| compound | space group | theory | remark | result |
|---|---|---|---|---|
| orthorhombic CuLi₄NI₂ | Immm, No. 71 | DFT (PBEsol) | - | lowest zone-centre optic mode frequency (negative when imaginary) 54.66 cm^-1 |
| rhombohedral ordered In₀.₃₇₅Al₀.₆₂₅P₀.₇₅As₀.₂₅ | R3m, No. 160 | r²SCAN+rVV10 | doubtful: it includes the strain energy of another functional's geometry | heat of formation -0.53 eV/atom |